Tl9BiTe6 (I4/m) was studied in r2SCAN+rVV10, where its first-neighbor distance r(Bi–Te) equals 3.17 Å and its first-neighbor distance r(Tl–Te) equals 3.18 Å.

Within DFT (r2SCAN), YV6Sn2Ge4 (P6/mmm) is found to have a first-neighbor distance r(V–Ge) of 2.63 Å, a dNN(Sn–Sn) of 2.77 Å and a first-neighbor distance r(Y–Sn) of 2.91 Å.

BaCuInF7 (C2/c) was studied in DFT (r2SCAN), where its first-neighbor distance r(Cu–F) equals 1.86 Å, its first-neighbor distance r(In–F) equals 2.02 Å and its first-neighbor distance r(Ba–F) equals 2.68 Å.

LiCa2PuTe4 (P2/m) was studied in r2SCAN+rVV10, where its first-neighbor distance r(Li–Te) equals 3.06 Å, its first-neighbor distance r(Pu–Te) equals 3.10 Å and its first-neighbor distance r(Ca–Te) equals 3.13 Å.

Within DFT (r2SCAN), CaMgIrGe2 (I-4m2) is found to have a dNN(Ge–Ge) of 2.53 Å, a first-neighbor distance r(Ir–Ge) of 2.56 Å, a first-neighbor distance r(Mg–Ge) of 2.56 Å and a first-neighbor distance r(Ca–Ge) of 3.17 Å.

Within DFT (r2SCAN), Zr3NiPdAuZn3 (P-6) is found to have a first-neighbor distance r(Ni–Zn) of 2.58 Å, a first-neighbor distance r(Au–Zn) of 2.62 Å, a first-neighbor distance r(Pd–Zn) of 2.63 Å and a first-neighbor distance r(Zr–Ni) of 2.71 Å.

PbInS2Cl (P21/m) was studied in r2SCAN+rVV10, where its first-neighbor distance r(In–Cl) equals 2.42 Å, its first-neighbor distance r(In–S) equals 2.44 Å and its first-neighbor distance r(Pb–S) equals 2.77 Å.

Ni7Ir3Si4 (C2/m) was studied in DFT (r2SCAN), where its first-neighbor distance r(Ni–Si) equals 2.27 Å, its dNN(Ni–Ni) equals 2.39 Å and its first-neighbor distance r(Ir–Si) equals 2.47 Å.

Within DFT (r2SCAN), Sc3Mg3Pd2Pt (P-62m) is found to have a first-neighbor distance r(Mg–Pt) of 2.67 Å, a first-neighbor distance r(Mg–Pd) of 2.69 Å and a first-neighbor distance r(Sc–Pt) of 2.86 Å.

Within r2SCAN+rVV10, Ba2Pd6BiSb (C2/m) is found to have a first-neighbor distance r(Pd–Sb) of 2.60 Å, a first-neighbor distance r(Pd–Bi) of 2.69 Å and a first-neighbor distance r(Ba–Pd) of 3.30 Å.

Within DFT (r2SCAN), Ti2Pd2Ag2InAl (P-4m2) is found to have a first-neighbor distance r(Pd–Al) of 2.68 Å, a first-neighbor distance r(Ti–Pd) of 2.68 Å, a first-neighbor distance r(Ti–Ag) of 2.72 Å and a first-neighbor distance r(Ag–In) of 2.83 Å.

half-Heusler NbRuSb (F-43m) was studied in DFT (r2SCAN), where its first-neighbor distance r(Nb–Ru) equals 2.67 Å and its first-neighbor distance r(Ru–Sb) equals 2.67 Å.

LiMnHfS4 (Imma) was studied in DFT (r2SCAN), where its first-neighbor distance r(Li–S) equals 2.37 Å, its first-neighbor distance r(Mn–S) equals 2.40 Å and its first-neighbor distance r(Hf–S) equals 2.52 Å.

Within DFT (r2SCAN), NaCuSe3 (C2/c) is found to have a first-neighbor distance r(Cu–Se) of 2.42 Å and a first-neighbor distance r(Na–Cu) of 3.01 Å.

Within DFT (r2SCAN), AgCrTiS4 (Cm) is found to have a first-neighbor distance r(Ti–S) of 2.36 Å, a first-neighbor distance r(Cr–S) of 2.40 Å and a first-neighbor distance r(Ag–S) of 2.65 Å.

Within DFT (r2SCAN), La3Ni2Ga4 (C2/m) is found to have a first-neighbor distance r(Ni–Ga) of 2.39 Å, a first-neighbor distance r(La–Ni) of 3.13 Å and a first-neighbor distance r(La–Ga) of 3.17 Å.

Within r2SCAN+U, Li2CeMoO4 (I-4m2) is found to have a first-neighbor distance r(Mo–O) of 2.13 Å, a first-neighbor distance r(Li–O) of 2.22 Å and a first-neighbor distance r(Ce–O) of 2.25 Å.

TiTa2Nb (Fm-3m) was studied in DFT (r2SCAN), where its first-neighbor distance r(Ta–Nb) equals 2.85 Å and its first-neighbor distance r(Ti–Ta) equals 2.85 Å.

Within r2SCAN+U, CoAl2TeO8 (Cmmm) is found to have a first-neighbor distance r(Co–O) of 1.84 Å, a first-neighbor distance r(Al–O) of 1.86 Å and a first-neighbor distance r(Te–O) of 1.91 Å.

Within r2SCAN+U, CsAgCeBr5 (C2/c) is found to have a first-neighbor distance r(Ag–Br) of 2.69 Å, a first-neighbor distance r(Ce–Br) of 2.92 Å and a first-neighbor distance r(Cs–Br) of 3.61 Å.

Within DFT (r2SCAN), ScPd8Bi2 (Immm) is found to have a first-neighbor distance r(Sc–Pd) of 2.77 Å, a dNN(Pd–Pd) of 2.78 Å and a first-neighbor distance r(Pd–Bi) of 2.79 Å.

Within DFT (r2SCAN), Ni4Au (I4/m) is found to have a dNN(Ni–Ni) of 2.43 Å and a first-neighbor distance r(Ni–Au) of 2.59 Å.

La4IrPt (C2/c) was studied in DFT (r2SCAN), where its first-neighbor distance r(La–Ir) equals 2.75 Å and its first-neighbor distance r(La–Pt) equals 2.86 Å.

Within DFT (r2SCAN), UScPt6 (P4/mmm) is found to have a dNN(Pt–Pt) of 2.83 Å, a first-neighbor distance r(Sc–Pt) of 2.86 Å and a first-neighbor distance r(U–Pt) of 2.87 Å.